Relaxed structures from a DFT study of interstitial H in amorphous In-Sn-Zn oxide (In:Sn:Zn = 4:1:1)

They can include metastable forms and reference structures, such as a clean host or a free molecule. Learned potentials proposed many of the starting structures, and made any amorphous part.

A periodic cell (HIn40O90Sn10Zn10, charge -1), relaxed in r2SCAN:
151
Lattice="12.5152 0 0 0 12.5152 0 0 0 12.5152" pbc="T T T"
O 2.84 5.935 0.176
O 6.931 7.369 0.207
Sn 6.782 9.407 0.151
O 6.873 2.232 0.478
Zn 4.798 6.064 0.558
Sn 9.506 11.264 0.574
O 4.877 9.628 0.774
In 6.125 0.417 0.943
O 1.14 7.737 0.886
In 10.568 8.539 0.923
In 12.12 3.034 0.966
In 3.217 10.933 0.95
O 10.771 0.254 1.074
O 10.031 2.909 1.069
Zn 9.668 4.85 1.069
O 7.426 11.307 1.086
O 4.601 4.097 1.34
In 0.932 5.667 1.417
O 1.246 11.291 1.642
O 4.257 0.078 1.684
O 1.688 3.609 1.676
O 7.76 4.969 1.652
O 9.503 7.012 1.892
In 6.463 3.429 2.106
O 11.462 5.02 2.108
Sn 7.484 6.867 2.238
O 5.376 6.766 2.325
O 7.057 8.92 2.304
O 9.691 10.257 2.378
O 11.789 8.585 2.612
O 2.988 9.686 2.771
H 2.881 6.119 2.886
In 1.351 8.394 2.89
In 4.944 8.875 2.868
O 12.193 2.232 3.006
In 10.791 0.631 3.126
O 6.309 1.458 3.067
In 4.229 5.073 3.286
In 7.724 10.753 3.259
O 8.779 0.114 3.37
In 1.773 2.528 3.53
O 0.807 6.489 3.512
In 11.063 6.67 3.475
In 4.549 0.469 3.742
In 1.542 11.347 3.687
O 5.597 11.022 3.85
O 3.744 2.99 3.879
O 2.463 0.59 4.022
O 6.091 4.244 4.033
O 11.985 11.758 4.137
O 7.86 6.631 4.214
In 11.062 9.875 4.166
In 7.823 1.58 4.439
In 11.354 3.512 4.552
O 0.865 9.605 4.64
O 10.45 8.105 4.925
O 4.753 8.32 4.869
O 0.977 3.851 5.001
O 10.79 1.413 5.142
O 8.895 3.252 5.072
O 10.944 5.415 5.087
Zn 1.735 5.719 5.068
O 7.838 9.88 5.143
In 7.537 4.934 5.448
O 3.782 5.365 5.43
In 8.558 7.982 5.642
O 4.807 1.084 5.771
In 4.555 3.344 5.788
In 5.269 10.141 5.85
O 3.257 11.107 5.95
O 2.188 7.428 6.126
O 8.152 0.68 6.307
O 10.462 10.6 6.31
In 11.915 12.251 6.331
O 0.973 1.066 6.427
Sn 4.358 7.042 6.471
In 1.943 9.574 6.456
O 6.484 3.395 6.601
O 6.309 6.379 6.686
In 2.944 0.55 6.751
Sn 9.746 2.028 6.769
O 11.229 3.435 6.86
O 8.942 6.13 6.874
In 8.419 10.99 6.894
Zn 6.207 0.549 6.989
O 3.001 2.778 7.102
In 0.837 3.096 7.051
In 11.077 5.665 7.208
O 6.357 11.194 7.201
O 4.748 8.782 7.441
O 0.5 10.81 7.537
O 12.005 7.602 7.643
O 0.721 5.192 7.674
O 8.187 8.746 7.698
Zn 11.423 9.435 7.662
O 10.718 0.6 7.823
Sn 1.458 7.042 8.088
O 8.743 2.803 8.231
O 3.407 6.319 8.16
Sn 7.58 6.806 8.261
O 2.08 8.921 8.444
Sn 6.766 3.215 8.593
O 6.019 1.273 8.735
O 2.982 0.703 8.943
O 4.973 3.928 9.016
O 8.516 11.53 9.026
O 0.933 2.809 9.195
In 3.203 2.813 9.231
O 7.675 4.974 9.228
O 10.972 5.072 9.372
O 6.052 7.125 9.542
In 4.886 9.021 9.516
O 10.668 9.971 9.47
In 1.645 10.733 9.519
O 3.801 10.806 9.642
In 10.501 12.201 9.68
In 4.371 5.773 9.921
O 8.754 7.343 9.947
In 8.596 9.453 9.86
In 9.488 3.646 10.032
In 7.354 0.406 10.139
In 0.515 4.698 10.08
O 1.065 6.726 10.081
O 0.04 12.104 10.305
Zn 0.11 1.622 10.417
O 10.623 1.9 10.51
O 7.505 2.566 10.468
O 2.706 4.422 10.495
Sn 3.983 0.091 10.583
Zn 10.412 6.44 10.663
O 6.607 9.688 10.656
O 3.845 7.72 10.865
Zn 11.819 9.272 10.883
O 1.224 9.444 11.143
In 7.429 6.064 11.18
O 4.045 2.125 11.256
O 5.782 12.373 11.405
Zn 5.88 3.078 11.543
O 5.612 5.055 11.548
O 9.033 12.466 11.483
O 9.252 5.072 11.628
Sn 2.012 7.617 11.611
O 11.298 7.643 11.748
O 2.527 11.911 11.751
O 0.214 4.581 12.134
O 8.818 9.508 12.203
O 0.553 1.586 12.308
Zn 9.727 1.63 12.286
O 11.285 10.453 12.439
In 2.958 3.697 12.492
In 0.278 12.03 12.511

A periodic cell (HIn40O90Sn10Zn10, charge -1), relaxed in HSE06:
151
Lattice="12.5152 0 0 0 12.5152 0 0 0 12.5152" pbc="T T T"
O 2.842 5.947 0.175
O 6.955 7.369 0.218
Sn 6.786 9.397 0.165
O 6.826 2.237 0.476
Zn 4.8 6.062 0.572
Sn 9.494 11.265 0.573
O 4.893 9.628 0.785
In 6.125 0.416 0.926
O 1.151 7.734 0.861
In 10.529 8.54 0.935
O 10.07 2.929 1.026
In 12.142 3.049 0.975
In 3.238 10.928 0.991
O 10.731 0.247 1.099
Zn 9.663 4.853 1.053
O 7.422 11.315 1.085
O 4.601 4.104 1.344
In 0.949 5.676 1.404
O 1.241 11.241 1.639
O 4.292 0.055 1.707
O 1.696 3.597 1.671
O 7.768 4.968 1.683
O 9.494 7.022 1.925
In 6.46 3.432 2.098
O 11.487 5.068 2.056
O 5.382 6.773 2.336
Sn 7.486 6.863 2.252
O 7.051 8.919 2.311
O 9.675 10.254 2.365
O 11.776 8.598 2.6
In 1.328 8.434 2.844
O 3.003 9.661 2.764
H 2.868 6.041 2.893
In 4.953 8.867 2.884
O 12.191 2.248 3.021
In 10.785 0.643 3.133
O 6.317 1.471 3.084
In 4.252 5.064 3.298
In 7.718 10.758 3.256
O 8.783 0.115 3.376
In 1.786 2.538 3.524
O 0.831 6.523 3.481
In 11.095 6.665 3.467
In 1.496 11.376 3.673
In 4.563 0.472 3.753
O 3.746 2.993 3.902
O 5.605 11.021 3.884
O 2.465 0.587 3.966
O 6.101 4.247 4.019
O 11.953 11.756 4.143
O 7.837 6.64 4.229
In 11.027 9.875 4.155
In 7.841 1.584 4.431
In 11.39 3.496 4.595
O 0.873 9.63 4.613
O 10.474 8.093 4.914
O 4.749 8.335 4.89
O 1.003 3.842 5.013
Zn 1.76 5.732 5.03
O 10.787 1.424 5.146
O 8.875 3.25 5.099
O 10.984 5.402 5.076
O 7.966 9.889 5.107
In 7.517 4.938 5.448
O 3.804 5.377 5.438
In 8.587 7.976 5.632
O 4.779 1.076 5.782
In 4.533 3.345 5.805
In 5.206 10.153 5.872
O 3.232 11.107 6.003
O 2.188 7.424 6.13
O 8.165 0.69 6.296
O 10.477 10.601 6.319
In 11.912 12.25 6.343
O 0.98 1.056 6.442
In 1.91 9.563 6.436
Sn 4.361 7.05 6.483
O 6.447 3.431 6.611
O 6.303 6.387 6.693
In 2.944 0.55 6.787
Sn 9.742 2.032 6.769
O 11.245 3.424 6.862
O 8.945 6.133 6.869
In 8.43 10.988 6.873
Zn 6.221 0.549 6.969
O 3.003 2.779 7.131
In 0.852 3.092 7.069
O 6.377 11.189 7.139
In 11.079 5.656 7.206
O 4.744 8.782 7.463
O 0.493 10.802 7.534
O 12.009 7.581 7.636
O 0.718 5.179 7.696
O 8.185 8.737 7.68
Zn 11.414 9.42 7.669
O 10.705 0.596 7.816
Sn 1.46 7.027 8.079
O 8.753 2.848 8.211
O 3.41 6.317 8.156
Sn 7.576 6.812 8.248
O 2.055 8.907 8.413
Sn 6.779 3.225 8.585
O 6.084 1.285 8.705
O 3.034 0.714 8.957
O 8.504 11.527 9.017
O 4.994 3.9 9.076
O 0.946 2.803 9.211
O 7.665 4.989 9.215
In 3.213 2.813 9.256
O 10.974 5.069 9.377
O 6.049 7.126 9.533
In 4.877 9.022 9.531
O 10.646 9.966 9.474
In 1.621 10.69 9.496
O 3.76 10.795 9.68
In 10.496 12.184 9.667
In 8.571 9.461 9.848
In 4.378 5.772 9.911
O 8.733 7.359 9.933
In 9.482 3.652 10.029
In 7.364 0.423 10.135
In 0.521 4.695 10.071
O 1.069 6.718 10.072
O 0.04 12.081 10.296
Zn 0.093 1.61 10.419
O 10.609 1.898 10.473
O 7.516 2.575 10.457
O 2.721 4.432 10.491
Sn 3.954 0.08 10.617
Zn 10.387 6.447 10.653
O 6.597 9.671 10.672
O 3.827 7.718 10.846
Zn 11.788 9.271 10.908
O 1.205 9.424 11.115
In 7.414 6.085 11.162
O 4.013 2.119 11.276
O 5.775 12.4 11.378
Zn 5.868 3.087 11.518
O 9.044 12.453 11.47
O 5.612 5.077 11.55
O 9.224 5.081 11.608
Sn 2.006 7.612 11.592
O 11.25 7.648 11.764
O 2.538 11.911 11.814
O 0.284 4.548 12.123
O 8.804 9.52 12.208
O 0.477 1.544 12.322
Zn 9.8 1.609 12.27
O 11.272 10.465 12.45
In 2.961 3.73 12.49
In 0.287 11.999 12.508

A periodic cell (HIn40O90Sn10Zn10, charge -1), relaxed in r2SCAN:
151
Lattice="12.5152 0 0 0 12.5152 0 0 0 12.5152" pbc="T T T"
In 3.38 3.473 0.02
Sn 6.853 9.391 0.205
O 6.909 7.324 0.273
Zn 4.69 6.615 0.403
Sn 9.497 11.269 0.547
O 7.67 1.933 0.793
O 5.178 2.73 0.799
O 1.567 7.465 0.839
O 4.916 9.456 0.791
In 6.142 0.561 0.914
In 12.23 2.903 0.871
Zn 9.573 4.854 0.941
In 10.658 8.523 0.889
In 3.301 10.838 0.921
O 10.596 0.328 1.09
O 10.216 3.085 1.074
O 7.442 11.269 1.113
O 3.422 5.299 1.202
O 1.787 3.256 1.475
In 1.239 5.419 1.513
O 1.27 11.172 1.566
O 9.533 6.908 1.735
O 4.385 12.407 1.723
O 7.908 4.888 2.044
In 6.576 3.332 2.255
Sn 7.466 6.818 2.296
O 7.143 8.865 2.342
O 9.823 10.14 2.336
O 5.332 6.826 2.401
O 11.886 4.989 2.532
O 11.941 8.274 2.578
O 3.038 9.669 2.784
O 12.282 2.1 2.911
In 1.512 8.236 2.886
In 5.017 8.937 2.958
In 10.827 0.594 3.117
O 6.316 1.409 3.189
In 4.091 5.294 3.277
In 7.822 10.665 3.275
In 1.837 2.421 3.425
O 2.009 6.278 3.416
In 10.822 6.594 3.44
O 8.869 12.461 3.521
In 1.572 11.299 3.598
O 3.697 3.216 3.74
In 4.632 0.247 3.768
O 5.67 10.893 3.888
O 2.546 0.523 3.993
O 6 4.338 4.028
In 11.188 9.804 4.096
O 12.033 11.726 4.117
In 11.484 3.582 4.31
O 7.965 6.648 4.251
In 7.925 1.502 4.436
O 0.889 9.524 4.538
O 1.014 3.72 4.916
O 10.437 8.106 4.863
O 4.811 8.299 4.936
O 10.774 1.523 5.069
O 8.809 3.269 5.086
O 10.921 5.391 5.081
O 7.829 9.851 5.194
Zn 1.738 5.58 5.296
O 3.805 5.402 5.448
In 7.482 4.937 5.466
O 4.768 1.108 5.712
In 4.536 3.35 5.682
In 8.592 7.994 5.73
In 5.323 10.085 5.946
O 3.305 11.082 5.911
O 2.248 7.516 6.122
O 10.444 10.612 6.25
In 11.857 12.292 6.278
O 8.159 0.733 6.352
O 0.942 1.063 6.368
In 1.958 9.59 6.401
Sn 4.363 7.05 6.53
O 6.406 3.407 6.64
In 2.913 0.539 6.678
Sn 9.737 2.15 6.736
O 6.306 6.373 6.735
O 11.235 3.48 6.924
O 8.936 6.148 6.937
In 8.426 11.084 6.854
Zn 6.185 0.647 6.957
In 0.809 3.085 6.986
O 2.992 2.751 7.094
O 0.812 5.31 7.166
In 11.082 5.662 7.175
O 6.36 11.289 7.165
O 0.48 10.817 7.394
O 4.764 8.763 7.541
O 11.957 7.628 7.626
Zn 11.403 9.471 7.602
O 8.1 8.74 7.739
O 10.676 0.662 7.775
Sn 1.414 7.076 8.005
O 8.692 2.882 8.22
O 3.352 6.353 8.206
Sn 7.542 6.803 8.327
O 2.002 8.957 8.453
Sn 6.675 3.215 8.646
O 5.922 1.269 8.742
O 2.758 0.442 8.848
O 4.876 3.945 9.027
O 8.445 11.556 8.974
In 3.118 2.8 9.227
O 0.908 2.915 9.158
O 7.604 4.971 9.295
O 11.102 5.128 9.349
In 1.638 10.91 9.306
O 10.557 10.04 9.354
O 5.975 7.104 9.619
In 4.839 8.934 9.643
O 3.816 10.714 9.673
In 10.393 12.314 9.662
In 8.519 9.479 9.811
In 9.541 3.706 9.981
In 4.244 5.737 9.971
O 1.038 6.664 9.97
O 8.721 7.36 10
In 7.288 0.373 10.132
O 12.486 12.117 10.165
Zn 0.028 1.623 10.294
In 0.52 4.659 10.316
Sn 3.955 0.029 10.509
O 7.502 2.502 10.471
O 10.557 1.952 10.558
Zn 10.487 6.564 10.616
O 2.649 4.423 10.719
O 6.591 9.672 10.723
Zn 11.651 9.491 10.777
O 3.729 1.943 11.02
O 1.072 9.694 11.024
O 3.626 7.647 11.129
In 7.355 5.968 11.238
Sn 1.626 7.858 11.437
O 5.74 12.408 11.431
O 9.021 12.394 11.412
O 9.427 5.189 11.532
O 5.319 5.225 11.669
O 11.581 7.746 11.666
O 2.574 11.837 11.773
Zn 6.528 3.227 11.957
O 0.507 1.472 12.149
O 8.882 9.45 12.21
O 0.112 4.728 12.313
H 7.463 4.451 12.411
In 0.418 11.936 12.358
Zn 9.478 1.708 12.461
O 11.304 10.492 12.456

A periodic cell (HIn40O90Sn10Zn10, charge -1), relaxed in HSE06:
151
Lattice="12.5152 0 0 0 12.5152 0 0 0 12.5152" pbc="T T T"
In 3.4 3.484 0.015
Sn 6.872 9.376 0.219
O 6.95 7.321 0.29
Zn 4.716 6.602 0.447
Sn 9.498 11.263 0.542
O 7.668 1.922 0.793
O 5.189 2.735 0.777
O 1.583 7.455 0.799
O 4.944 9.457 0.806
In 6.162 0.545 0.901
In 12.252 2.901 0.876
Zn 9.505 4.824 0.911
In 10.63 8.514 0.905
O 10.244 3.098 1.042
In 3.335 10.836 0.953
O 10.525 0.331 1.128
O 7.451 11.259 1.112
O 3.438 5.284 1.23
O 1.809 3.241 1.465
In 1.267 5.415 1.505
O 1.288 11.142 1.555
O 4.431 12.395 1.734
O 9.537 6.891 1.775
O 7.876 4.882 2.05
In 6.535 3.337 2.263
Sn 7.476 6.814 2.313
O 9.83 10.135 2.336
O 5.342 6.835 2.418
O 7.15 8.861 2.354
O 11.954 4.99 2.558
O 11.951 8.269 2.563
In 1.517 8.246 2.845
O 3.055 9.651 2.779
O 12.294 2.092 2.909
In 5.035 8.938 2.979
In 10.819 0.599 3.13
O 6.316 1.428 3.208
In 4.093 5.31 3.3
In 7.834 10.66 3.276
In 1.85 2.417 3.414
O 2.022 6.303 3.405
In 10.867 6.581 3.435
O 8.865 12.458 3.543
In 1.544 11.31 3.575
In 4.645 0.242 3.775
O 3.682 3.238 3.765
O 2.553 0.508 3.938
O 5.675 10.89 3.911
O 5.98 4.348 4.023
In 11.185 9.797 4.087
O 12.015 11.726 4.124
In 11.532 3.583 4.304
O 7.923 6.65 4.27
In 7.931 1.503 4.434
O 0.894 9.538 4.506
O 10.444 8.095 4.838
O 1.036 3.701 4.928
O 10.764 1.567 5.05
O 4.804 8.315 4.956
O 8.758 3.267 5.115
O 10.923 5.37 5.071
O 7.897 9.851 5.176
Zn 1.746 5.583 5.292
In 7.446 4.939 5.469
O 3.807 5.418 5.46
O 4.736 1.104 5.717
In 4.506 3.353 5.697
In 8.609 7.988 5.72
O 3.282 11.083 5.949
In 5.274 10.097 5.966
O 2.245 7.524 6.131
O 8.166 0.742 6.344
O 10.452 10.618 6.256
In 11.855 12.293 6.286
O 0.942 1.061 6.376
In 1.929 9.588 6.381
Sn 4.359 7.063 6.543
In 2.904 0.538 6.705
Sn 9.732 2.168 6.725
O 6.36 3.434 6.653
O 6.291 6.376 6.744
In 8.432 11.095 6.827
Zn 6.188 0.652 6.945
O 11.242 3.477 6.935
O 8.935 6.157 6.935
In 0.807 3.084 7.001
O 2.984 2.747 7.124
O 6.374 11.291 7.116
O 0.811 5.312 7.162
In 11.081 5.654 7.166
O 0.476 10.819 7.382
O 11.957 7.616 7.614
O 4.754 8.768 7.555
Zn 11.397 9.469 7.614
O 8.098 8.727 7.728
O 10.66 0.666 7.756
Sn 1.407 7.076 7.998
O 8.692 2.927 8.192
O 3.344 6.358 8.204
Sn 7.537 6.805 8.316
O 1.968 8.96 8.428
Sn 6.677 3.225 8.643
O 5.962 1.282 8.725
O 2.761 0.416 8.855
O 8.441 11.553 8.956
O 4.882 3.931 9.073
In 3.115 2.814 9.247
O 0.912 2.928 9.18
O 7.581 4.982 9.284
In 1.635 10.897 9.284
O 11.11 5.125 9.353
O 10.544 10.036 9.365
O 5.973 7.117 9.599
In 10.395 12.306 9.647
In 4.854 8.946 9.651
O 3.807 10.708 9.695
In 8.507 9.477 9.785
In 9.549 3.699 9.961
In 4.25 5.751 9.96
O 1.037 6.681 9.973
O 8.696 7.366 9.99
In 7.3 0.376 10.115
O 12.492 12.106 10.147
Zn 0.019 1.617 10.305
In 0.529 4.678 10.322
O 7.533 2.495 10.446
Sn 3.936 0.02 10.525
O 10.546 1.941 10.527
Zn 10.453 6.559 10.613
O 2.662 4.438 10.724
O 6.606 9.663 10.741
Zn 11.626 9.482 10.806
O 3.669 1.924 11.025
O 1.058 9.688 11.003
O 3.629 7.687 11.081
In 7.33 5.974 11.222
Sn 1.664 7.878 11.411
O 5.739 12.448 11.404
O 9.029 12.373 11.397
O 9.391 5.169 11.503
O 5.304 5.291 11.662
O 11.514 7.747 11.683
O 2.6 11.814 11.809
Zn 6.605 3.18 11.971
O 0.451 1.427 12.17
O 8.888 9.45 12.233
O 0.153 4.705 12.315
In 0.452 11.899 12.337
H 7.417 4.486 12.424
Zn 9.495 1.695 12.463
O 11.309 10.511 12.471

A periodic cell (HIn40O90Sn10Zn10, charge -1), relaxed in r2SCAN:
151
Lattice="12.5152 0 0 0 12.5152 0 0 0 12.5152" pbc="T T T"
In 3.345 3.288 0.077
O 6.871 7.397 0.242
Sn 6.811 9.495 0.208
Zn 4.832 6.46 0.438
Zn 10.624 5.262 0.54
O 7.803 1.962 0.577
Sn 9.459 11.327 0.561
O 10.243 3.283 0.682
O 5.149 2.675 0.78
O 1.566 7.439 0.796
O 4.887 9.497 0.788
In 12.243 2.777 0.898
In 10.556 8.599 0.917
In 6.073 0.778 1.02
In 3.289 10.871 0.955
O 10.45 0.453 1.146
O 7.411 11.366 1.104
O 3.475 5.208 1.15
O 1.726 3.24 1.523
In 1.285 5.407 1.476
O 1.252 11.213 1.574
O 9.469 6.893 1.675
O 4.264 12.49 1.712
O 7.372 4.815 1.86
In 8.719 3.093 2.098
O 11.755 5.241 2.204
Sn 7.467 6.863 2.217
O 7.115 8.909 2.33
O 9.788 10.183 2.308
O 5.346 6.803 2.397
O 11.878 8.321 2.566
H 6.79 4.524 2.667
O 2.965 9.61 2.756
In 1.44 8.184 2.885
In 4.954 8.891 2.94
O 12.135 2.197 2.958
In 10.759 0.575 3.201
O 6.406 0.983 3.16
In 4.237 5.108 3.215
In 7.645 10.805 3.264
O 1.977 6.225 3.366
In 10.734 6.636 3.437
In 1.759 2.404 3.505
In 1.575 11.246 3.61
In 4.579 0.265 3.765
O 3.655 3.136 3.784
O 8.916 12.345 3.8
O 5.514 10.822 3.855
O 6.075 4.298 4.048
O 2.475 0.507 4.056
O 8.101 6.557 4.128
In 11.123 9.843 4.082
O 12.044 11.73 4.119
In 7.925 1.63 4.345
O 0.842 9.484 4.544
In 11.333 3.497 4.563
O 0.945 3.708 4.95
O 10.383 8.142 4.862
O 4.767 8.261 4.92
O 11.192 5.474 5.042
O 10.786 1.46 5.182
Zn 1.73 5.552 5.248
O 7.719 9.855 5.153
O 8.913 3.35 5.291
O 3.797 5.367 5.415
In 7.47 4.923 5.485
In 8.504 8.014 5.644
O 4.747 1.108 5.733
In 4.557 3.332 5.694
In 5.298 10.069 5.915
O 3.258 11.043 5.902
O 2.22 7.459 6.13
O 8.097 0.807 6.312
O 10.411 10.614 6.257
In 11.861 12.274 6.288
O 0.932 1.062 6.435
In 1.923 9.545 6.387
Sn 4.344 7.014 6.498
In 2.905 0.513 6.665
O 6.399 3.43 6.709
O 6.336 6.417 6.659
Sn 9.692 2.103 6.82
In 8.382 11.153 6.758
O 11.218 3.484 6.926
O 8.973 6.189 6.869
Zn 6.178 0.684 6.984
In 0.82 3.084 7.029
O 2.996 2.751 7.12
O 6.32 11.31 7.125
In 11.104 5.688 7.158
O 0.818 5.277 7.262
O 0.46 10.772 7.394
O 4.779 8.727 7.505
Zn 11.366 9.449 7.584
O 11.972 7.619 7.674
O 8.061 8.762 7.687
O 10.693 0.636 7.798
Sn 1.444 7.049 8.033
O 3.395 6.345 8.245
Sn 7.565 6.834 8.245
O 8.677 2.758 8.352
O 2.036 8.932 8.456
Sn 6.69 3.25 8.706
O 2.791 0.368 8.826
O 5.955 1.298 8.793
O 8.414 11.601 8.927
O 4.878 3.937 9.078
In 3.134 2.775 9.23
O 0.933 2.912 9.196
O 7.677 5.027 9.232
In 1.657 10.887 9.286
O 11.096 5.134 9.369
O 10.553 10.004 9.367
O 6.012 7.085 9.588
In 4.881 8.913 9.584
In 10.415 12.223 9.619
In 8.47 9.565 9.745
O 3.83 10.655 9.688
O 8.745 7.447 9.913
In 9.522 3.744 10.013
In 4.324 5.692 10.028
O 1.047 6.687 10.023
O 12.512 12.091 10.129
In 7.311 0.467 10.193
Zn 0.048 1.581 10.271
In 0.562 4.668 10.297
O 10.598 1.972 10.48
Zn 10.455 6.628 10.468
Sn 3.989 12.489 10.511
O 7.472 2.679 10.579
O 6.571 9.675 10.703
O 2.702 4.431 10.798
Zn 11.62 9.403 10.813
O 3.582 1.858 11.007
O 1.046 9.633 11.015
O 3.761 7.563 11.138
In 7.449 6.188 11.152
O 9.065 12.368 11.34
Sn 1.798 7.87 11.424
O 5.756 12.458 11.476
O 9.315 5.258 11.556
O 5.685 5.148 11.682
O 11.394 7.695 11.734
O 2.571 11.752 11.729
O 0.49 1.402 12.146
Zn 9.583 1.668 12.183
Zn 6.503 3.348 12.152
O 8.828 9.518 12.207
O 0.019 4.67 12.277
In 0.461 11.853 12.3
O 11.266 10.551 12.426

A periodic cell (HIn40O90Sn10Zn10, charge -1), relaxed in HSE06:
151
Lattice="12.5152 0 0 0 12.5152 0 0 0 12.5152" pbc="T T T"
In 3.333 3.285 0.069
Sn 6.825 9.477 0.225
O 6.904 7.382 0.271
Zn 10.647 5.257 0.516
Zn 4.91 6.376 0.504
O 7.788 1.971 0.567
Sn 9.449 11.327 0.559
O 5.132 2.648 0.716
O 10.251 3.286 0.692
O 1.591 7.429 0.749
O 4.912 9.488 0.804
In 12.246 2.781 0.909
In 10.536 8.603 0.927
In 6.074 0.781 1.034
In 3.317 10.854 0.971
O 7.412 11.355 1.109
O 10.392 0.454 1.167
O 3.495 5.184 1.184
O 1.727 3.237 1.52
In 1.308 5.413 1.462
O 1.261 11.152 1.551
O 9.478 6.909 1.731
O 4.3 12.453 1.73
O 7.393 4.827 1.915
In 8.719 3.082 2.087
O 11.791 5.276 2.163
Sn 7.488 6.868 2.259
O 7.119 8.903 2.342
O 9.795 10.189 2.31
O 5.365 6.8 2.432
O 11.896 8.34 2.545
H 6.814 4.536 2.713
In 1.452 8.207 2.837
O 2.99 9.6 2.755
O 12.13 2.198 2.964
In 4.971 8.89 2.963
In 10.731 0.584 3.206
O 6.374 1.031 3.173
In 4.254 5.106 3.243
O 1.952 6.256 3.349
In 7.665 10.781 3.271
In 10.808 6.643 3.422
In 1.759 2.406 3.504
In 1.538 11.265 3.572
In 4.587 0.237 3.78
O 3.629 3.164 3.812
O 8.894 12.347 3.797
O 5.538 10.813 3.884
O 2.474 0.497 3.998
O 6.065 4.296 4.068
In 11.126 9.847 4.07
O 12.021 11.737 4.108
O 8.042 6.579 4.177
In 7.927 1.637 4.328
O 0.854 9.508 4.512
In 11.344 3.476 4.586
O 10.407 8.137 4.835
O 4.777 8.272 4.945
O 0.946 3.699 4.953
O 11.157 5.449 5.021
O 7.788 9.852 5.149
O 10.778 1.46 5.185
Zn 1.741 5.558 5.232
O 8.89 3.348 5.306
O 3.799 5.382 5.419
In 7.453 4.923 5.497
O 4.711 1.106 5.739
In 4.542 3.332 5.704
In 8.546 8.014 5.653
In 5.275 10.069 5.943
O 3.259 11.045 5.94
O 2.228 7.472 6.13
O 8.102 0.82 6.299
O 10.418 10.625 6.256
In 11.857 12.286 6.29
O 0.938 1.066 6.43
In 1.907 9.551 6.361
Sn 4.345 7.02 6.512
In 2.898 0.507 6.695
O 6.367 3.438 6.723
O 6.312 6.384 6.695
In 8.395 11.181 6.726
Sn 9.683 2.11 6.813
O 11.228 3.476 6.914
O 8.974 6.197 6.879
Zn 6.178 0.694 6.967
In 0.828 3.087 7.035
In 11.106 5.682 7.142
O 6.342 11.318 7.081
O 2.994 2.752 7.152
O 0.815 5.282 7.243
O 0.457 10.782 7.374
O 4.784 8.721 7.528
O 11.974 7.609 7.647
Zn 11.373 9.455 7.59
O 8.046 8.738 7.682
O 10.672 0.636 7.792
Sn 1.442 7.051 8.014
O 3.386 6.337 8.236
Sn 7.555 6.825 8.244
O 8.686 2.817 8.321
O 2.003 8.938 8.42
Sn 6.698 3.254 8.703
O 2.781 0.323 8.83
O 5.99 1.31 8.775
O 8.407 11.598 8.915
O 4.894 3.928 9.135
In 3.134 2.807 9.247
O 0.932 2.925 9.209
O 7.667 5.033 9.239
In 1.65 10.877 9.262
O 11.099 5.135 9.36
O 10.537 10.001 9.37
O 6.018 7.089 9.595
In 4.889 8.92 9.601
In 10.407 12.215 9.611
In 8.453 9.562 9.706
O 3.817 10.643 9.721
O 8.732 7.454 9.906
In 9.524 3.752 9.998
In 4.337 5.71 10.021
O 1.043 6.692 10.004
O 12.506 12.085 10.121
In 7.304 0.459 10.185
Zn 0.033 1.581 10.287
In 0.565 4.682 10.29
O 10.581 1.982 10.471
Zn 10.442 6.632 10.454
Sn 3.956 12.479 10.527
O 7.494 2.665 10.553
O 6.59 9.66 10.721
O 2.715 4.45 10.804
Zn 11.599 9.41 10.836
O 3.495 1.838 11
O 1.035 9.624 10.985
O 3.741 7.595 11.056
In 7.459 6.206 11.151
O 9.062 12.358 11.329
Sn 1.807 7.879 11.386
O 9.316 5.256 11.545
O 5.734 12.491 11.451
O 5.71 5.156 11.679
O 11.354 7.699 11.746
O 2.58 11.737 11.767
Zn 6.5 3.325 12.112
O 0.429 1.369 12.172
Zn 9.581 1.665 12.181
O 8.831 9.515 12.241
O 0.045 4.646 12.263
In 0.475 11.829 12.29
O 11.26 10.568 12.435
